At the HSE06 hybrid DFT level, Si hopping along Si³⁺-NH(for O)-Si⁴⁺ at a Si(110)/SiO2 interface, model D (across 3: Si-O-Si 125°) at +2.0% strain shows an energy after the jump minus energy before of 0.613 eV and a migration energy barrier of 1.76 eV. At the PET-MAD (a learned potential) level, Li migration along O-Si⁴⁺-P (P substituting for O) in a-SiO2 (model E, site 25, Si-O-Si angles 120° and 124°) shows an energy after the jump minus energy before of -0.299 eV and a migration energy barrier of 0.13 eV. According to PET-MAD (a learned potential), the hydrogen hop along the Si¹⁺–O–Si⁴⁺ bridge in model D of the interface between silicon (110) and SiO2 (crossing path 16, Si–O–Si bond angle of 140°) has an energy after the jump minus energy before of 0.280 eV and a migration energy barrier of 1.25 eV. At the PET-MAD (a learned potential) level, the B diffusion step at a rough (001) Si/SiO2 boundary (strain +0.4%, path Si³⁺→O→Si⁴⁺, across #1, Si-O-Si = 115°) shows an energy after the jump minus energy before of -0.491 eV and a migration energy barrier of 0.774 eV. According to PET-MAD (a learned potential), the H diffusion hop along the P_O–Si⁴⁺–O path in a-SiO2 (model E, around site 31, ∠Si–O–Si = 120° and 120°) has an energy after the jump minus energy before of 1.81 eV and a migration energy barrier of 2.06 eV. At the PET-MAD (a learned potential) level, O hopping along Si⁰-Si³⁺-SiH2(for O) at a Si(111)/SiO2 interface, model E (entry 33: Si-Si 2.43 Å, Si-O-Si 131°) shows an energy after the jump minus energy before of 0.443 eV and a migration energy barrier of 3.40 eV. According to r2SCAN (VASP, relaxed, arrangements: 3, spin orbit: False, test path: True), Ga migration along Ge–O–Si⁴⁺ (Ge on a Si³⁺ site) at the Si(110)/SiO2 interface in charge state +1 under -1.2% strain (model A, across bridge 1, Si–O–Si angle 125°) has an energy after the jump minus energy before of 1.14 eV and a migration energy barrier of 1.62 eV. According to HSE06 hybrid DFT, the O–Si⁴⁺–O migration pathway of C around site 8 at the SiO2/Si(110) interface (model A, Si–O–Si = 129° and 153°, strain ε = +4.0%) has an energy after the jump minus energy before of -1.69 eV and a migration energy barrier of 2.29 eV. At the PET-MAD (a learned potential) level, C hopping along CH2(for O)-Si⁴⁺-O at a Si(110)/SiO2 interface, model D (around 32: Si-O-Si 158° and 128°) shows an energy after the jump minus energy before of 4.51 eV and a migration energy barrier of 5.49 eV. According to PET-MAD (a learned potential), O hopping along Si³⁺-O-Si⁴⁺ at a Si(001)/SiO2 interface, model B (across 25: Si-O-Si 153°) at +7.5% strain has an energy after the jump minus energy before of 0.000122 eV and a migration energy barrier of 1.90 eV. At the PET-MAD (a learned potential) level, Tl hopping along Si³⁺-H(for O)-Si⁴⁺ at a Si(110)/SiO2 interface, model C (across 1: Si-O-Si 123°) with charge +1 shows an energy after the jump minus energy before of 0.625 eV and a migration energy barrier of 0.636 eV. At the r2SCAN (VASP, relaxed) level, phosphorus diffusing along Si³⁺–O–Si⁴⁺ bridge 19 (bond angle 143°) in SiO2/Si(110) interface model A strained by +4.4% shows an energy after the jump minus energy before of 0.0757 eV and a migration energy barrier of 1.07 eV. According to PET-MAD (a learned potential), B hopping along Si⁰-Ge(for Si³⁺)-NH(for O) at a Si(110)/SiO2 interface, model A (entry 1: Si-Si 2.33 Å, Si-O-Si 125°) has an energy after the jump minus energy before of -1.58 eV and a migration energy barrier of 0.66 eV. According to PET-MAD (a learned potential), antimony diffusing via Si⁰–Si³⁺–O at the SiO2/Si(110) interface strained by -1.2% (model A, entry 43: d(Si–Si) = 2.37 Å, ∠Si–O–Si = 145°) has an energy after the jump minus energy before of 0.953 eV and a migration energy barrier of 1.44 eV. According to PET-MAD (a learned potential), the silicon atom jump along Si(0)-Si(II)-O at the interface between Si(110) and SiO2 (model D, entry 3, with Si-Si distance 2.34 Å and Si-O-Si angle 123°) has an energy after the jump minus energy before of -0.723 eV and a migration energy barrier of 0.869 eV. At the HSE06 hybrid DFT level, the O-Y-O migration pathway of Ga at the Si(110)–SiO2 boundary with Y in place of Si⁴⁺ and +4.0% applied strain (structural model C, 123° and 140° Si-O-Si angles around site 2) shows an energy after the jump minus energy before of 0.243 eV and a migration energy barrier of 0.304 eV. According to PET-MAD (a learned potential), the Rb diffusion hop along (NH)_O–Si⁴⁺–O in a-SiO2 model A (around site 116, ∠Si–O–Si = 154° and 141°) has an energy after the jump minus energy before of 0.623 eV and a migration energy barrier of 2.87 eV. According to HSE06 (VASP, on relaxed structures), B jump across site 14 at Si(001)/SiO2 (model A, path Ge→N→Si²⁺, Ge on one Si²⁺ site, N on the O site, Si-O-Si = 142°, strain ε = +7.0%) has an energy after the jump minus energy before of 0.549 eV and a migration energy barrier of 2.22 eV. At the HSE06 (CP2K, on a learned potential's structure) level, Ge hopping along O-Si⁴⁺-O in amorphous SiO2 with an oxygen vacancy (around 9: Si-O-Si 118° and 126°) shows an energy after the jump minus energy before of -1.01 eV and a migration energy barrier of 0.0269 eV. At the PET-MAD (a learned potential) level, O hopping along Ga(for Si⁰)-Si²⁺-CH2(for O) at a Si(111)/SiO2 interface, model C (entry 45: Si-Si 2.42 Å, Si-O-Si 139°) with charge -1 shows an energy after the jump minus energy before of 1.68 eV and a migration energy barrier of 3.78 eV. At the r2SCAN (VASP, on a learned potential's structure) level, Cu in charge state +1 migrating along O-Si⁴⁺-O in amorphous SiO2 (model B, around site 70, Si-O-Si angles 132° and 141°) shows an energy after the jump minus energy before of -3.20 eV and a migration energy barrier of 0.0878 eV. At the r2SCAN (VASP, on a learned potential's structure) level, Al hopping along O-Si⁴⁺-NH(for O) in amorphous SiO2, model A (around 79: Si-O-Si 137° and 138°) at -4.0% strain shows an energy after the jump minus energy before of 1.37 eV and a migration energy barrier of 1.37 eV. According to r2SCAN (VASP, on a learned potential's structure), the C diffusion hop along (NH)_O–Ge_Si–(NH)_O in Si(001)/SiO2 interface model A at a strain of -3.0% (Ge on the Si⁴⁺ site, around site 4, ∠Si–O–Si = 126° and 162°) has an energy after the jump minus energy before of 1.59 eV and a migration energy barrier of 3.49 eV. At the PET-MAD (a learned potential) level, Si hopping along Si²⁺-CH2(for O)-Si²⁺ at a Si(001)/SiO2 interface, model A (across 10: Si-O-Si 139°) shows an energy after the jump minus energy before of -0.0902 eV and a migration energy barrier of 0.507 eV. At the PET-MAD (a learned potential) level, Ga diffusion via the O–Si⁴⁺–O path at the SiO2/Si(001) interface (model A, around site 5, ∠Si–O–Si = 131° and 146°) shows an energy after the jump minus energy before of 2.04 eV and a migration energy barrier of 2.47 eV. At the r2SCAN (VASP, relaxed, arrangements: 3, test path: True) level, S migrating along Ga-O-Si⁴⁺ (Ga substituting for Si⁴⁺) in amorphous SiO2 (model B, across 2, Si-O-Si bond angle 117°) shows an energy after the jump minus energy before of 0.458 eV and a migration energy barrier of 0.839 eV. According to HSE06 (VASP, on a learned potential's structure, mesh: 2), B diffusion via the Si²⁺-O-Ge pathway with Ge substituted for Si⁴⁺ in SiO2/Si(001) interface model B (across 21, ∠Si-O-Si = 150°) has an energy after the jump minus energy before of -0.603 eV and a migration energy barrier of 0 eV. According to PET-MAD (a learned potential), S hopping along Si⁰-Si¹⁺-O at a Si(110)/SiO2 interface, model D (entry 50: Si-Si 2.33 Å, Si-O-Si 149°) has an energy after the jump minus energy before of -0.0728 eV and a migration energy barrier of 0.738 eV. At the PET-MAD (a learned potential) level, S migration along the Ge(Si¹⁺ site)–Po(O site)–Ge(Si⁴⁺ site) path at the Si(111)/SiO2 interface (model C, across 30, Si–O–Si angle 144°) shows an energy after the jump minus energy before of 0.409 eV and a migration energy barrier of 1.21 eV. According to PET-MAD (a learned potential), Be hopping along O-Si⁴⁺-O at a Si(110)/SiO2 interface, model B (around 8: Si-O-Si 129° and 139°) has an energy after the jump minus energy before of -0.0414 eV and a migration energy barrier of 0.903 eV. According to r2SCAN (VASP, on a learned potential's structure, mesh: 2), boron migrating by the Si²⁺–Si²⁺–CH2 pathway (O replaced by CH2) in model A of the -1.2%-strained Si(110)–SiO2 interface (entry 42, 2.34 Å Si–Si bond, 145° Si–O–Si angle) has an energy after the jump minus energy before of -0.0795 eV and a migration energy barrier of 0.187 eV. According to HSE06 (CP2K, on a learned potential's structure), Si(110)/SiO2 interface model A at -1.2% strain with N migrating along CH2-Si(IV)-CH2 around site 42 (CH2 substituted for both O atoms, Si-O-Si angles 164° and 121°) has an energy after the jump minus energy before of 0.145 eV and a migration energy barrier of 3.96 eV.